Calculated properties

## hafnium silicate (P2$_1$/c)
PBEsol results
formation energy: -3.10 eV per atom
experimental value: HfSiO4 (hafnon (zircon structure), I41/amd): formation enthalpy = -2050.6 kJ/mol (298 K, drop solution calorimetry)

## Al$_3$P$_2$As (I$\bar{4}$m2)
PBEsol results
remark: without LO-TO splitting
highest zone-center phonon frequency: 436 cm⁻¹

## WMoTe4 (P-3m1)
rVV10 results
bulk modulus: 41 GPa

## Ba2CoTaO6 (P4/mmm)
revPBE results
density of states within about 0.2 eV of the Fermi level: 0.277 states/eV per atom
spin polarisation near the Fermi level: -58.04 %
largest spin moment on one atom: 2.421 μB